Calculations on the aqueous cleavage of the Si-Sb bond of Si(OH)3-SbH2 (a cluster model of antimony-doped silicon) by OH⁻ (3 further explicit waters, etchant at 1 mol/L, associative path) with ωB97M-V/SMD//B3LYP-D4 (remark: this method missed its lab check) yield a reactant complex (RC) electronic energy relative to infinitely separated reactants of -88.4 kJ/mol, a relative electronic energy of TS1 (Si–O bond forming, separated reactants = 0) of -40.7 kJ/mol, a ΔE_elec of the first intermediate (adduct) vs. separated reactants of -86.3 kJ/mol, a TS2 electronic energy (Si-Sb bond breaks, vs. free reactants) of -79.4 kJ/mol, an electronic energy of IM2 (bond cleaved, new group attached to the centre) with respect to the isolated reactants of -144.4 kJ/mol and an electronic energy of TS3 (H transfer) relative to the separated reactants of -92.4 kJ/mol.
With ωB97M-V/SMD//B3LYP-D4, we obtain for aqueous Ge–Ge bond scission in the Ge model cluster Ge(OH)₂F–GeH₃ by HF (3 further explicit waters, etchant at 1 mol/L, associative path) (remark: this method missed its lab check) a reactant complex (RC) electronic energy relative to infinitely separated reactants of -29.6 kJ/mol, a relative electronic energy of TS1 (Ge–F formation and 2 H transfers, separated reactants taken as zero) of -5.2 kJ/mol, a ΔE_elec of the first intermediate (adduct) vs. separated reactants of -47.3 kJ/mol, a ΔE(TS2) relative to separated reactants, Ge-Ge bond cleavage with H transfer of 121.4 kJ/mol, an electronic energy of IM2 (bond cleaved, new group attached to the centre) with respect to the isolated reactants of 118.5 kJ/mol and an electronic energy of the third transition state (2 hydrogen transfers) with respect to the isolated reactants of 125.2 kJ/mol.
With ωB97M-V/SMD//B3LYP-D4, we obtain for the aqueous cleavage of the Ge-Si bond of GeH(SiH3)(OH)-SiH3 (a cluster model of SiGe) by OH⁻ with N(CH3)4⁺ (3 further explicit waters, etchant at 1 mol/L, its parts already together, direct path with no adduct) (remark: this method missed its lab check) a reactant complex (RC) electronic energy relative to infinitely separated reactants of -55.5 kJ/mol, a first transition-state electronic energy relative to the reactant asymptote (Ge–O formation, Ge–Si scission) of 18.1 kJ/mol, a ΔEel(INT, bond cleaved, new group on the central atom) vs. separated reactants of 6.8 kJ/mol, an electronic energy of the second transition state (hydrogen transfer) with respect to the isolated reactants of 30.4 kJ/mol and an E_elec(PC) rel. to isolated reactants of -64.7 kJ/mol.
Calculations on Ge–Si bond cleavage in Ge(SiH₃)(OH)F-SiH₃ (a cluster model of SiGe) by OH⁻ in aqueous solution (3 further explicit waters, etchant at 1 mol/L, associative path) with ωB97M-V/SMD//B3LYP-D4 (remark: this method missed its lab check) yield a reactant complex (RC) electronic energy relative to infinitely separated reactants of -65.8 kJ/mol, a ΔEel(separated reactants → TS1, Ge–O formation + H transfer) of -49.6 kJ/mol, a ΔE_elec of the first intermediate (adduct) vs. separated reactants of -90.6 kJ/mol, a TS2 electronic energy (Ge-Si bond breaks, vs. free reactants) of -1.4 kJ/mol, an electronic energy of IM2 (bond cleaved, new group attached to the centre) with respect to the isolated reactants of -2.5 kJ/mol and an electronic energy of TS3 (H transfer) relative to the separated reactants of 18.4 kJ/mol.
Calculations on the aqueous cleavage of the Si-O bond of Si(OH)3-OSi(OH)2F (a cluster model of SiO2) by water (3 further explicit waters, in pure water, associative path) with ωB97M-V/SMD//B3LYP-D4 (remark: this method missed its lab check) yield a reactant complex (RC) electronic energy relative to infinitely separated reactants of -66.1 kJ/mol, a relative electronic energy of TS1 (Si–O bond forming, separated reactants = 0) of -24.8 kJ/mol, a ΔE_elec of the first intermediate (adduct) vs. separated reactants of -27.0 kJ/mol, an electronic energy of the second transition state (hydrogen transfer) with respect to the isolated reactants of 6.5 kJ/mol, an electronic energy of the addition intermediate Int2 relative to the separated-reactant asymptote of 5.3 kJ/mol and a ΔEel(TS3, Si–O cleavage + H transfer) vs. separated reactants of 9.9 kJ/mol.
With ωB97M-V/SMD//B3LYP-D4, we obtain for the oxidative attack of peracetic acid on the Si–Ge bond of Si(GeH₃)(SiH₃)(OH)–GeH₃ (a cluster mimicking SiGe) in aqueous medium (3 further explicit waters, etchant at 1 mol/L, multistep oxidation) (remark: this method missed its lab check) a reactant complex (RC) electronic energy relative to infinitely separated reactants of -41.7 kJ/mol, a relative electronic energy of TS1 (Si–O formation and 2 H transfers, separated reactants taken as zero) of 16.8 kJ/mol, an electronic energy of the adduct intermediate relative to the separated reactants of 8.8 kJ/mol and a SCF energy of TS2 relative to the separated reactants, Ge-O bond making with Si-Ge and O-O bond rupture of 23.8 kJ/mol.
Calculations on the aqueous cleavage of the Ta-O bond of TaO(OH)2-OTaO(OH)2 (a cluster model of Ta2O5) by water (3 further explicit waters, in pure water, hydrolysis) with ωB97M-V/SMD//B3LYP-D4 (remark: this method missed its lab check; includes the metal's uptake of water; the metal may hold too few waters; forms with a further bridge, which can be much lower, were left out) yield a reactant complex (RC) electronic energy relative to infinitely separated reactants of -155.8 kJ/mol and an electronic energy of the transition state relative to the separated reactants (Ta-O breaks and H transfer) of -98.4 kJ/mol.
With ωB97M-V/SMD//B3LYP-D4, we obtain for the aqueous cleavage of the B-N bond of B(NH₂)₂-NHB(NH₂)₂ (a cluster model of boron nitride) by water, assisted by H₃PO₄ (3 further explicit waters, etchant at 1 mol/L, associative path) (remark: this method missed its lab check) a reactant complex (RC) electronic energy relative to infinitely separated reactants of -79.5 kJ/mol, a ΔEel(separated reactants → TS1, B–O formation + H transfer) of -56.7 kJ/mol, a ΔE_elec of the first intermediate (adduct) vs. separated reactants of -99.0 kJ/mol, an electronic energy of the second transition state (hydrogen transfer) with respect to the isolated reactants of -97.3 kJ/mol, an electronic energy of the addition intermediate Int2 relative to the separated-reactant asymptote of -138.1 kJ/mol and an electronic energy of TS3 (H transfer) relative to the separated reactants of -120.8 kJ/mol.
With ωB97M-V/SMD//B3LYP-D4, we obtain for Si–N bond cleavage by H₃PO₄ together with H₃O⁺ in the silicon nitride cluster model Si(NH₂)₂(OH)-N(SiH₃)₂ in aqueous solution (3 further explicit waters, etchant at 1 mol/L, its parts already together, associative path) (remark: this method missed its lab check) a reactant complex (RC) electronic energy relative to infinitely separated reactants of -92.5 kJ/mol, a relative electronic energy of TS1 (Si–O bond forming, separated reactants = 0) of -101.2 kJ/mol, a ΔE_elec of the first intermediate (adduct) vs. separated reactants of -117.1 kJ/mol, an electronic energy of the second transition state (hydrogen transfer) with respect to the isolated reactants of -112.9 kJ/mol, an electronic energy of the addition intermediate Int2 relative to the separated-reactant asymptote of -164.1 kJ/mol and an electronic energy of the third transition state relative to the separated reactants, Si-O forms and H transfer of -129.2 kJ/mol.
Calculations on the aqueous-phase hydrolysis of the Si-O linkage by H₃O⁺ in the Si(OH)F₂-OSiH₃ cluster representing SiO₂ (2 further explicit waters, etchant at 1 mol/L, associative path) with ωB97M-V/SMD//B3LYP-D4 (remark: this method missed its lab check; probably too high, as the hydronium must stay beside the bond) yield a reactant complex (RC) electronic energy relative to infinitely separated reactants of -27.3 kJ/mol, a relative electronic energy of TS1 (Si–O bond forming, separated reactants = 0) of -8.3 kJ/mol, a ΔE_elec of the first intermediate (adduct) vs. separated reactants of -17.4 kJ/mol, an electronic energy of the second transition state (hydrogen transfer) with respect to the isolated reactants of 16.8 kJ/mol, an electronic energy of the addition intermediate Int2 relative to the separated-reactant asymptote of 13.4 kJ/mol and an electronic energy of TS3 (H transfer) relative to the separated reactants of 16.5 kJ/mol.
Calculations on the hydrolysis of the Si-Si bond in Si(SiH₃)(OH)₂-SiH₃ (a cluster model of silicon) in aqueous solution (no further explicit waters, etchant at 1 mol/L, direct path with no adduct) with ωB97M-V/SMD//B3LYP-D4 (remark: this method missed its lab check) yield a reactant complex (RC) electronic energy relative to infinitely separated reactants of -19.7 kJ/mol, an electronic energy of the transition state relative to the separated reactants (Si-O forms, Si-Si breaks and H transfer) of 102.9 kJ/mol and an E_elec(PC) rel. to isolated reactants of -123.6 kJ/mol.
With ωB97M-V/SMD//B3LYP-D4, we obtain for Ti-O bond breaking by HCl(aq) in TiO₂ modeled as a Ti(OH)₃-OTi(OH)₃ cluster (3 further explicit waters, etchant at 1 mol/L, its parts already together, a path on which the metal first binds the new group) (remark: this method missed its lab check; includes the metal's uptake of water; the metal may hold too few waters; forms with a further bridge, which can be much lower, were left out) a reactant complex (RC) electronic energy relative to infinitely separated reactants of -109.7 kJ/mol, a relative electronic energy of TS1 (Ti–Cl bond forming, separated reactants = 0) of -98.3 kJ/mol, an electronic energy of the pre-cleavage intermediate bearing a new non-water ligand on the metal, referenced to the free reactants of -107.5 kJ/mol, a TS2 electronic energy (Ti-O bond breaks, vs. free reactants) of -74.4 kJ/mol and an E_elec(PC) rel. to isolated reactants of -79.1 kJ/mol.
Calculations on Si-H bond oxidation by HO₂⁻ in water (Si cluster model Si(SiH₃)₃-H) (6 further explicit waters, etchant at 1 mol/L, one-step oxidation) with ωB97M-V/SMD//B3LYP-D4 (remark: this method missed its lab check) yield a reactant complex (RC) electronic energy relative to infinitely separated reactants of -32.9 kJ/mol and an E_elec(PC) rel. to isolated reactants of -467.4 kJ/mol.
With ωB97M-V/SMD//B3LYP-D4, we obtain for the aqueous Si-N bond-breaking etch reaction between two HF molecules and the Si(NH₂)F₂-NHSiH₃ cluster model of SiN_x (3 further explicit waters, etchant at 1 mol/L, its parts already together, associative path) (remark: this method missed its lab check) a reactant complex (RC) electronic energy relative to infinitely separated reactants of -31.7 kJ/mol, a relative electronic energy of TS1 (Si–F bond forming, separated reactants = 0) of -25.6 kJ/mol, a ΔE_elec of the first intermediate (adduct) vs. separated reactants of -116.5 kJ/mol, an electronic energy of transition state 2 with respect to the isolated reactants, Si-F formation and H transfer of -92.9 kJ/mol, an electronic energy of the addition intermediate Int2 relative to the separated-reactant asymptote of -130.7 kJ/mol and an electronic energy of the third transition state (2 hydrogen transfers) with respect to the isolated reactants of -129.7 kJ/mol.
Calculations on the aqueous cleavage of the Si-O bond of Si(OH)2-O in the ring Si(OH)2O(SiH2O)4 (a cluster model of SiO2) by two HF (3 further explicit waters, etchant at 1 mol/L, its parts already together, associative path) with ωB97M-V/SMD//B3LYP-D4 (remark: this method missed its lab check) yield a reactant complex (RC) electronic energy relative to infinitely separated reactants of -39.6 kJ/mol, a relative electronic energy of TS1 (Si–F formation and 2 H transfers, separated reactants taken as zero) of -18.7 kJ/mol, a ΔE_elec of the first intermediate (adduct) vs. separated reactants of -36.0 kJ/mol, an electronic energy of the second transition state (hydrogen transfer) with respect to the isolated reactants of -30.0 kJ/mol, an electronic energy of the addition intermediate Int2 relative to the separated-reactant asymptote of -32.1 kJ/mol and an E_elec(PC) rel. to isolated reactants of -56.7 kJ/mol.
With ωB97M-V/SMD//B3LYP-D4, we obtain for the aqueous cleavage of the Si-O bond of Si(OH)3-OH by OH⁻ (2 further explicit waters, etchant at 1 mol/L, associative path) (remark: this method missed its lab check) a reactant complex (RC) electronic energy relative to infinitely separated reactants of -85.7 kJ/mol, a relative electronic energy of TS1 (Si–O bond forming, separated reactants = 0) of -37.0 kJ/mol, an electronic energy of the adduct intermediate relative to the separated reactants of -72.8 kJ/mol, a TS2 electronic energy (Si-O bond breaks, vs. free reactants) of -37.5 kJ/mol and an E_elec(PC) rel. to isolated reactants of -81.1 kJ/mol.